Simulation summary

the gas-phase dissociative electron attachment e⁻ + ScMe2 → ScMe⁻ + CH3
functional: r2SCAN-D4//ωB97X-D3(BJ)
remark: not checked against measurements
thermodynamic threshold (T = 0 K): 1.96 eV

gas-phase dissociative ionization e⁻ + n-Si4H10 → SiH3SiHSiH2SiH3 + H⁺ + 2 e⁻, parent molecule: tetrasilane
functional: ωB97M-V//ωB97X-D3(BJ)
remark: not checked against measurements
thermodynamic threshold (T = 0 K): 17.12 eV